According to r2SCAN-L, the niobium tungsten titanium oxide NbWTiO9 (P3m1, trigonal) (on the lattice of NbWIrO9) has a net moment of 0.1 μB/atom.
According to r2SCAN+SOC, Ag2SrBaSbAs (C2/m, monoclinic) (remark: doubtful: it includes the strain energy of another functional's geometry) has an energy of formation of -0.9 eV/atom.
At the PBEsol level, the scandium indium aluminum nitride ScInAl2N4 (R-3m, rhombohedral) (at 10 GPa) shows a calculated smallest direct gap of 2.309 eV.
At the LDA level, ZnCN2 (I-4m2, tetragonal) (remark: without LO-TO splitting) shows a top optical phonon of 2121 cm-1.
At the r2SCAN+D3(BJ)-ATM level, RuPdGaAl intermetallic (F-43m, cubic) shows a volume of 14 Å³/atom.
At the HSE06 level, Al2BaPo4 (I422, tetragonal) shows a hole mass (harmonic mean over directions) of 0.239 m_e.
At the r2SCAN level, the cesium silver arsenide Cs2AgAs (Cmcm, orthorhombic) (+4.5% biaxial strain in the (001) plane, other dimensions held) (remark: doubtful) shows a static permittivity of 13.
According to HSE06, the titanium germanide Ti2Ge (P-62m, hexagonal) has a calculated band gap of 0.0 eV.